Calculated properties

When TaWCu2 (Pm) is calculated with HSE06, the lowest optical phonon at the zone centre (negative if imaginary) is 68.71 cm⁻¹.
In the lab, Cr2O3 (R-3c) shows a band gap of 3.5 eV (eskolaite). We ran LC-ωPBE on chromium sesquioxide (R-3c, #167) (remark: not the ground state) and found that its theoretical band gap is 9.68 eV.
When In₂Au₄SbBi (Fmmm, #69) is calculated with HSE06 (remark: doubtful: it relaxed to a cell whose proportions differ from the given one's by over 8%; without LO-TO splitting), the top optical phonon is 124 cm⁻¹.
When BaCaCu (I4mm) is calculated with HSE06 (remark: doubtful: it includes the strain energy of another functional's geometry), the energy of formation is 0.03 eV per atom.